| Formula | Symmetry | Functional | Minimum optical phonon frequency ω_min at the Γ point (imaginary modes negative) [cm-1] |
|---|---|---|---|
| tetragonal CoNiAl2 | P4/mmm, #123 | HSE06 | 180.5 |